According to PET-OMAD-S (machine-learned potential), the (100) surface of CdZn₄S₅ (space group I4̄m2, no. 119) (d_slab = 7.8 Å) has a surface energy of 0.5 J/m2.